DFT results

- Rb2Ce(BO3)2 [R-3m]: r²SCAN electric field gradient Vzz at B 2.63 ×10²¹ V/m², (Vxx − Vyy)/Vzz at the B site 0.00, unsigned quadrupole coupling constant (QCC) of B 2.59 MHz, frequency of the uppermost B NQR line 1.29 MHz, electric field gradient Vzz at O -5.68 ×10²¹ V/m², (Vxx − Vyy)/Vzz at the O site 0.74
- AlO8TlV2 [C2/m, no. 12]: r²SCAN electric field gradient Vzz at V 1.43 ×10²¹ V/m², (Vxx − Vyy)/Vzz at the V site 0.73, unsigned quadrupole coupling constant (QCC) of V 1.80 MHz, frequency of the uppermost V NQR line 0.364 MHz
- AuPtSn2 [P-3m1, no. 164]: r²SCAN electric field gradient Vzz at Sn 4.22 ×10²¹ V/m², (Vxx − Vyy)/Vzz at the Sn site 0.00
- GePtTe [Pca21, no. 29]: r²SCAN electric field gradient Vzz at Ge 12.4 ×10²¹ V/m², (Vxx − Vyy)/Vzz at the Ge site 0.18, unsigned quadrupole coupling constant (QCC) of Ge 58.9 MHz, frequency of the uppermost Ge NQR line 9.79 MHz, electric field gradient Vzz at Te -6.60 ×10²¹ V/m², (Vxx − Vyy)/Vzz at the Te site 0.31
- C16H18FN [C2, no. 5]: r2SCAN+rVV10 electric field gradient Vzz at N -8.84 ×10²¹ V/m², (Vxx − Vyy)/Vzz at the N site 0.06, unsigned quadrupole coupling constant (QCC) of N 4.37 MHz, frequency of the uppermost N NQR line 3.34 MHz, electric field gradient Vzz at F 27.3 ×10²¹ V/m², (Vxx − Vyy)/Vzz at the F site 0.20
- Y2HfRh2 [P4/mbm]: r²SCAN electric field gradient Vzz at Y -6.34 ×10²¹ V/m², (Vxx − Vyy)/Vzz at the Y site 0.07, electric field gradient Vzz at Hf 24.6 ×10²¹ V/m², (Vxx − Vyy)/Vzz at the Hf site 0.00, unsigned quadrupole coupling constant (QCC) of Hf 2005 MHz, frequency of the uppermost Hf NQR line 430 MHz
- C2MgSc4Te [P-6m2, no. 187]: r²SCAN electric field gradient Vzz at Mg -1.22 ×10²¹ V/m², (Vxx − Vyy)/Vzz at the Mg site 0.00, unsigned quadrupole coupling constant (QCC) of Mg 5.89 MHz, frequency of the uppermost Mg NQR line 1.77 MHz, electric field gradient Vzz at C 0.47 ×10²¹ V/m², (Vxx − Vyy)/Vzz at the C site 0.00
- CoPd5Te [P4/mmm, no. 123]: r²SCAN electric field gradient Vzz at Co -1.26 ×10²¹ V/m², (Vxx − Vyy)/Vzz at the Co site 0.00, unsigned quadrupole coupling constant (QCC) of Co 12.8 MHz, frequency of the uppermost Co NQR line 2.75 MHz
- AuGa2YZn [I-4m2, no. 119]: r²SCAN electric field gradient Vzz at Y 2.63 ×10²¹ V/m², (Vxx − Vyy)/Vzz at the Y site 0.00, electric field gradient Vzz at Zn -1.85 ×10²¹ V/m², (Vxx − Vyy)/Vzz at the Zn site 0.00, unsigned quadrupole coupling constant (QCC) of Zn 5.45 MHz, frequency of the uppermost Zn NQR line 1.64 MHz
- Cu2Sn3 [P63/mmc, no. 194]: r²SCAN electric field gradient Vzz at Cu -1.27 ×10²¹ V/m², (Vxx − Vyy)/Vzz at the Cu site 0.00, unsigned quadrupole coupling constant (QCC) of Cu 6.74 MHz, frequency of the uppermost Cu NQR line 3.37 MHz
- Hf3Ni2Ir [Cmmm]: r²SCAN electric field gradient Vzz at Ni -0.26 ×10²¹ V/m², (Vxx − Vyy)/Vzz at the Ni site 0.44, unsigned quadrupole coupling constant (QCC) of Ni 1.03 MHz, frequency of the uppermost Ni NQR line 0.532 MHz
- Ag2Al3HfNiZr2 [Amm2, no. 38]: r²SCAN electric field gradient Vzz at Hf -12.8 ×10²¹ V/m², (Vxx − Vyy)/Vzz at the Hf site 0.37, unsigned quadrupole coupling constant (QCC) of Hf 1041 MHz, frequency of the uppermost Hf NQR line 220 MHz, electric field gradient Vzz at Zr -5.22 ×10²¹ V/m², (Vxx − Vyy)/Vzz at the Zr site 0.70
- Ir2Mg2Si [C2/c, no. 15]: r²SCAN electric field gradient Vzz at Mg 1.98 ×10²¹ V/m², (Vxx − Vyy)/Vzz at the Mg site 0.96, unsigned quadrupole coupling constant (QCC) of Mg 9.53 MHz, frequency of the uppermost Mg NQR line 2.54 MHz, electric field gradient Vzz at Si -6.28 ×10²¹ V/m², (Vxx − Vyy)/Vzz at the Si site 0.64
- Au3Mn2Pd2 [C2/m, no. 12]: r²SCAN electric field gradient Vzz at Mn 0.64 ×10²¹ V/m², (Vxx − Vyy)/Vzz at the Mn site 0.48, unsigned quadrupole coupling constant (QCC) of Mn 5.10 MHz, frequency of the uppermost Mn NQR line 1.47 MHz, electric field gradient Vzz at Pd 2.64 ×10²¹ V/m², (Vxx − Vyy)/Vzz at the Pd site 0.69
- Br12Ca7S [R-3, no. 148]: r2SCAN+rVV10 electric field gradient Vzz at S -0.20 ×10²¹ V/m², (Vxx − Vyy)/Vzz at the S site 0.00, unsigned quadrupole coupling constant (QCC) of S 0.338 MHz, frequency of the uppermost S NQR line 0.169 MHz
- Al2Cl8KLi [R-3, no. 148]: r2SCAN+rVV10 electric field gradient Vzz at K 0.039 ×10²¹ V/m², (Vxx − Vyy)/Vzz at the K site 0.00, unsigned quadrupole coupling constant (QCC) of K 0.057 MHz, frequency of the uppermost K NQR line 0.029 MHz, electric field gradient Vzz at Li -0.01 ×10²¹ V/m², (Vxx − Vyy)/Vzz at the Li site 0.00
- CuMg7 [P-6m2, no. 187]: r²SCAN electric field gradient Vzz at Cu -0.20 ×10²¹ V/m², (Vxx − Vyy)/Vzz at the Cu site 0.00, unsigned quadrupole coupling constant (QCC) of Cu 1.05 MHz, frequency of the uppermost Cu NQR line 0.526 MHz
- C12H30IKN6O6 [R-3]: r2SCAN+rVV10 electric field gradient Vzz at K -4.95 ×10²¹ V/m², (Vxx − Vyy)/Vzz at the K site 0.00, unsigned quadrupole coupling constant (QCC) of K 7.21 MHz, frequency of the uppermost K NQR line 3.61 MHz, electric field gradient Vzz at O 15.7 ×10²¹ V/m², (Vxx − Vyy)/Vzz at the O site 0.81
- AsCuK2 [Cmcm, no. 63]: r2SCAN+rVV10 electric field gradient Vzz at K -1.19 ×10²¹ V/m², (Vxx − Vyy)/Vzz at the K site 0.05, unsigned quadrupole coupling constant (QCC) of K 1.74 MHz, frequency of the uppermost K NQR line 0.868 MHz, electric field gradient Vzz at Cu -8.86 ×10²¹ V/m², (Vxx − Vyy)/Vzz at the Cu site 0.04
- Rh2Ta [Pnma, no. 62]: r²SCAN electric field gradient Vzz at Ta 10.6 ×10²¹ V/m², (Vxx − Vyy)/Vzz at the Ta site 0.11, unsigned quadrupole coupling constant (QCC) of Ta 810 MHz, frequency of the uppermost Ta NQR line 173 MHz
- Rh12ScTi3 [P4/mmm, no. 123]: r²SCAN electric field gradient Vzz at Sc 0.22 ×10²¹ V/m², (Vxx − Vyy)/Vzz at the Sc site 0.00, unsigned quadrupole coupling constant (QCC) of Sc 1.18 MHz, frequency of the uppermost Sc NQR line 0.254 MHz
- HfZr2As2 [P4/mbm]: r²SCAN electric field gradient Vzz at Hf -16.0 ×10²¹ V/m², (Vxx − Vyy)/Vzz at the Hf site 0.00, unsigned quadrupole coupling constant (QCC) of Hf 1304 MHz, frequency of the uppermost Hf NQR line 279 MHz, electric field gradient Vzz at Zr 4.11 ×10²¹ V/m², (Vxx − Vyy)/Vzz at the Zr site 0.62
- CaHf2Rh3 [P4/mmm, no. 123]: r²SCAN electric field gradient Vzz at Ca -2.92 ×10²¹ V/m², (Vxx − Vyy)/Vzz at the Ca site 0.00, unsigned quadrupole coupling constant (QCC) of Ca 2.88 MHz, frequency of the uppermost Ca NQR line 0.618 MHz, electric field gradient Vzz at Hf 1.60 ×10²¹ V/m², (Vxx − Vyy)/Vzz at the Hf site 0.00
- AgCl6Rb2Tl [P21/c, no. 14]: r2SCAN+rVV10 electric field gradient Vzz at Ag 0.91 ×10²¹ V/m², (Vxx − Vyy)/Vzz at the Ag site 0.69